Computed values

At the r2SCAN level, Lu2Pt3PdGa2 in P3m1 shows a mass density of 13.62 g/cm3, an average nearest-neighbor distance ⟨d_NN⟩ of 2.672 Å, a lattice parameter a of 4.316 Å, a unit-cell edge length c of 8.927 Å and an average Lu-site bond length (14 nearest neighbors) of 3.101 Å.
At the r2SCAN+D3(BJ) level, SeTe in #12 shows a mass density of 5.690 g/cm3, an average nearest-neighbor distance ⟨d_NN⟩ of 2.582 Å, a lattice parameter a of 6.040 Å, a unit-cell parameter b of 8.799 Å, a unit-cell edge length c of 4.804 Å and a lattice angle β of the conventional cell of 109.2 deg.
At the r2SCAN level, PbRhIrSc3 in #139 shows a mass density of 9.075 g/cm3, an average nearest-neighbor distance ⟨d_NN⟩ of 2.839 Å, a lattice parameter a of 4.509 Å, a unit-cell edge length c of 22.94 Å and an average Pb-site bond length (12 nearest neighbors) of 3.283 Å.
At the PBEsol level, GaSb3P3As in #6 shows a mass density of 5.724 g/cm3, an average nearest-neighbor distance ⟨d_NN⟩ of 2.566 Å, a lattice parameter a of 6.665 Å, a unit-cell parameter b of 3.885 Å, a unit-cell edge length c of 7.016 Å and a lattice angle β of the conventional cell of 105.7 deg.
At the PBEsol level, Zn2Cu2F7 in #12 shows a mass density of 4.313 g/cm3, an average nearest-neighbor distance ⟨d_NN⟩ of 1.950 Å, a lattice parameter a of 6.422 Å, a unit-cell parameter b of 8.799 Å, a unit-cell edge length c of 5.333 Å and a lattice angle β of the conventional cell of 93.12 deg.
At the r2SCAN level, Ru3Ti3Si2Ge in #174 shows a mass density of 7.373 g/cm3, an average nearest-neighbor distance ⟨d_NN⟩ of 2.487 Å, a lattice parameter a of 6.528 Å, a unit-cell edge length c of 3.512 Å and an average Ru-site bond length (4 nearest neighbors) of 2.445 Å.
According to r2SCAN, In3As2Sb in P31m has a mass density of 5.557 g/cm3, an average nearest-neighbor distance ⟨d_NN⟩ of 2.675 Å, a lattice parameter a of 7.648 Å, a unit-cell edge length c of 7.268 Å and an average In-site bond length (4 nearest neighbors) of 2.713 Å.
According to r2SCAN, Pd2CuSn in P4/mmm has a mass density of 10.68 g/cm3, an average nearest-neighbor distance ⟨d_NN⟩ of 2.769 Å, a lattice parameter a of 4.009 Å, a unit-cell edge length c of 3.821 Å and an average Sn-site bond length (12 nearest neighbors) of 2.791 Å. As measured, Pd2CuSn (cabriite, Pmmm) has a density of 10.7 g/cm³ (calculated from measured cell, X-ray).